First-principles data

## Zr2PdAl3 (R-3m, no. 166)
HISS results
average volume per atom: 17 Å^3/atom

## Ti3CoRh2 (P4/mmm, no. 123)
PBEsol results
magnetic moment: 0.1 Bohr magnetons per atom